DFT results

kappa-Zr9Mo4O3 by r²SCAN (remark: without scattering by electrons; metallic, and in good metals electrons carry most of the heat; the lattice part leaves out scattering by electrons, so may be too high) → lattice thermal conductivity along a at 300 K by the Boltzmann equation in r2SCAN 8.84 W/(m K), lattice thermal conductivity along b at 300 K by the Boltzmann equation in r2SCAN 8.84 W/(m K), lattice thermal conductivity along c at 300 K by the Boltzmann equation in r2SCAN 12.01 W/(m K), mean lattice thermal conductivity with one isotope of each element at 300 K by the Boltzmann equation in r2SCAN 10.46 W/(m K), lattice thermal conductivity in its best direction at 300 K by the Boltzmann equation in r2SCAN 12.01 W/(m K)
Ca4S3 in I-43d by r²SCAN+rVV10 → plasma frequency along a 1.58 eV, plasma frequency along b 1.58 eV, plasma frequency along c 1.58 eV, highest plasma frequency of any direction 1.58 eV